Calculated properties

We ran PBEsol on Br₂Cs₂F₄Ge (I4/mmm) and found that its average ε∞ is 2.367, its orientationally averaged refractive index in the long-wavelength limit is 1.538 and its optical anisotropy Δn (ne − no) is 0.055.
When ZnCdC2N4 (R-3m) (1 + 1 superlattice) is calculated with r2SCAN (remark: doubtful), the mh* (harmonic average over directions) is 0.708 m_0.
We ran PBEsol on Ba2Br5 (Ibam) and found that its formation energy from the elements is -2.06 eV atom⁻¹.
When RbAgTe (P-6m2) is calculated with PBEsol, the formation energy from the elements is -0.61 eV atom⁻¹.
When Sr2PtPd (Fm-3m) is calculated with LDA, the average volume per atom is 23.0 Å³ per atom.
When Cl₄SSe₃Y₄ (Fmm2) (+2.25% shear strain between [100] and [001]) is calculated with DSH, the theoretical energy band gap is 4.20 eV.
We ran r2SCAN on CaRh₄Sn₄Sr₃ (I4mm) and found that its D(E) averaged from about 0.4 eV below to about 0.4 eV above EF is 0.690 states/eV per atom, its Γ-point frequency of the computational cell's topmost phonon branch is 193.2 cm⁻¹ and its mixing enthalpy with respect to P4/nmm SrRhSn and P4/nmm CaRhSn is 3.035 meV atom⁻¹.
We ran Hartree-Fock on GaIn₃S₂Se₂ (R3m) (at 6 GPa) and found that its theoretical direct band gap is 7.625 eV.
When AsBi₄Ga₄In (R3m) (on the lattice of InGa4AsSb4) is calculated with r2SCAN, the average nearest-neighbor distance is 2.615 Å and the Bi-site bond length averaged over the 4 nearest neighbours is 2.693 Å.
We ran HSE06 on AlGaSrTe₄ (P4/nbm) and found that its formation energy from the elements is -0.95 eV atom⁻¹.
When Ga₂SiSnSr₃ (Imm2) (+2.25% shear strain between [001] and [100]) is calculated with PET-OMAD-S (machine-learned potential), the softest optical mode frequency at q = 0 (negative if unstable) is 46.34 cm⁻¹.
We ran PBEsol on BaO₈SSeSr (P3m1) and found that its average electron effective mass is 0.72 m_0.